Computed values

[rev-vdW-DF2] Ni/Si-terminated NiSi(111) with adsorbed SiF₂I₂: F-Si bond length of the adsorbed species = 1.59 angstrom, d_max(Si-I) within the adsorbate = 2.46 angstrom
[r²SCAN] amorphous oxide of In and Ga in the atomic ratio 3:1, O atom (bonded to 2 In and 1 Ga at 1.84 to 2.17 Å), defect-free, quenched sample 1 (remark: such values missed their lab check; a learned potential made the glass): ¹⁷O quadrupole coupling C_Q (eQV_zz/h) = 5.01 MHz, quadrupolar asymmetry parameter ηQ = 0.54
[RPBE//rev-vdW-DF2] CH₃C(CH₂)CH₂_ads → TMM_ads + H_ads on the (101̄1) face of Ru, tmm: trimethylenemethane (remark: not checked against measurements): reaction energy at infinite separation of the adsorbed species = -0.19 eV
[r2SCAN ΔSCF on HSE06 geometries] Al₂O₃ on InGaZnO₄ (both amorphous), Ga atom (bonded to 5 O at 1.87 to 2.03 Å; 5.6 Å into the amorphous InGaZnO4 from the interface) in a stack (remark: atoms' shifts narrowly missed their lab check; one small model of the interface): gallium 2p binding energy minus its average over the interior of the amorphous InGaZnO₄ layer = -0.07 eV
[r2SCAN+rVV10] otherwise H-covered 4H-SiC(0001) with bilayer steps, reaction H(g) + F* → HF(g) (abstraction by a radical) at a surface C atom at a step's edge, a neighbouring C bears H, 2.62 nm² cell: zero-point vibrational energy (ZPVE) correction to the barrier height, measured from the adsorbed state = 0.00 eV, ZPE correction to the transition state energy, referenced to the separated reactants = 0.02 eV, zero-point vibrational energy (ZPVE) correction to the adsorption energy of the reactant before it reacts = 0.03 eV, ΔZPE of reaction (separated reactants → separated products) = 0.18 eV
[r2SCAN+rVV10] rutile TiO2 with 1 V for Ti and 1 N for O in 8 formula units, lowest arrangement found, stress-free, space group Cm (remark: not checked against measurements): effective number of nearest neighbors around Ti = 5.8, maximum atomic displacement of Ti relative to its ideal position = 0.14 angstrom, maximum atomic displacement of O relative to its ideal position = 0.09 angstrom, maximum atomic displacement of N relative to its ideal position = 0.09 angstrom
[transition-state theory on PBEsol with r2SCAN+rVV10's prefactor] adsorbed Ru monomer on compressively strained Cu(100) (3%, biaxial) (remark: not checked against measurements; the prefactor is assumed, and may be tenfold off): kex per path, adatom ↔ surface atom (T = 25 °C) = 0.026 s⁻¹, kex per path, adatom ↔ surface atom (T = 100 °C) = 18 s⁻¹, kex per path, adatom ↔ surface atom (T = 250 °C) = 32000 s⁻¹, kex per path, adatom ↔ surface atom (T = 400 °C) = 2e+06 s⁻¹
[GGA-PBEsol] Co in P63/mmc, under a constant hydrostatic pressure of 8 GPa, in tension along [2-1-10], other stresses relaxed, stress and strain counted from the hydrostatic state: total magnetisation of a 2-atom cell strained 8.4% in tension = 3.17 μ_B, total magnetisation of a 2-atom cell strained 10% in tension = 3.19 μ_B
[LAK ΔSCF on r2SCAN geometries] amorphous indium gallium zinc oxide with an atomic ratio of In:Ga:Zn = 4:1:1, O atom (neighbours Zn at 1.91 Å (which has 4 O), In at 2.10 Å (6 O), In at 2.24 Å (5 O), In at 2.36 Å (6 O); 3.84 Å from the defect) at an O vacancy holding one H (charge -1; as H on metal; the missing O was bonded to 2 In and 2 Ga; nearest metals Ga at 1.8 Å, Ga at 2.2 Å, In at 2.3 Å, In at 2.3 Å and Ga at 3.4 Å) (remark: not checked against measurements; a learned potential made the glass; the structure isn't a minimum in HSE06; it may ionize in a larger cell; metals trap two of the electrons, and in HSE06 such forms are almost never as stable as charge +1; without the cell's charged background, about 0.2 eV higher per unit of positive charge): O 1s core-level binding energy shift relative to the O average in the defect-free film = -0.03 eV
[RPBE//PBE0-D3(BJ)] gas-phase reaction IrH(PF3)4 → IrH(PF3)3 + PF3 (remark: not checked against measurements): ΔH_298K of reaction = 104.2 kJ mol⁻¹
[r2SCAN+rVV10] CH₂F₂ on a clean silicon (100) surface, p(2×2) reconstruction with asymmetric (buckled) dimers, coverage 0.85 per nm², intact: net Bader charge of the adsorbate = -0.04 e, vacuum level shift upon adsorption = -0.38 eV
[r2SCAN+rVV10//rev-vdW-DF2] Si₃H₈ on Si-terminated C54-TiSi₂(111) (remark: the same calculation in rev-vdW-DF2 missed its lab check on binding energies; some starts fell apart, so it may be short-lived): harmonic Gibbs free energy of adsorption at 10 Pa and 200 °C = 0.52 eV, harmonic Gibbs free energy of adsorption at 10 Pa and 300 °C = 0.80 eV, harmonic Gibbs free energy of adsorption at 10 Pa and 400 °C = 1.09 eV